Calculated properties

formula  space group  case  method  VBM depth below vacuum [eV]
SrZr(PO4)2  P-1  (010)-oriented surface, Sr termination above O, from the bulk band edges  r²SCAN  5.40
CaB3O5(OH)  Pna21  (110)-oriented surface, H termination above O and H, from the bulk band edges  HSE06  8.25